r2SCAN+rVV10 gives the (110) surface of In3Se2S2 (C2/m) (11.1 Å film) a surface energy of 0.6 J/m².
optB88-vdW predicts that the (010) face of ordered Sc0.2In0.8N (Cm, monoclinic) (7.0-Å-thick slab) (remark: doubtful: it includes the strain energy of another functional's geometry) has a surface energy of 1.6 J/m².